## clean Si(001)-2×1, with its top layer of Ge, reaction Si2H6(g) → SiH3* + SiH3* (dissociative adsorption; the two halves go to neighbouring atoms of two dimers in one row) at whichever two nearby dimer atoms give the lowest path (bare Ge and bare Ge), 2.36 nm² cell
r²SCAN+rVV10 results
Si-Ge distance at the transition state (a bond that the reaction forms, shorter of two): 2.52 Å
Si-Ge distance at the transition state (a bond that the reaction forms, longer of two): 2.72 Å
Si-Si distance at the transition state (a bond that the reaction breaks): 2.46 Å
lower bound on the transition state's imaginary frequency: 119 cm-1

## clean Ge(001)-(2×1) under −1.5% biaxial strain, reaction SiHCl3(g) → SiHCl2* + Cl* (dissociative adsorption; the two halves go to the two atoms of one dimer) at whichever two nearby dimer atoms give the lowest path (bare Ge and bare Ge), 2.48 nm² cell
r²SCAN+rVV10 results
Si-Ge distance at the transition state (a bond that the reaction forms): 2.71 Å
Cl-Ge distance at the transition state (a bond that the reaction forms): 2.57 Å
Si-Cl distance at the transition state (a bond that the reaction breaks): 2.19 Å
lower bound on the transition state's imaginary frequency: 40 cm-1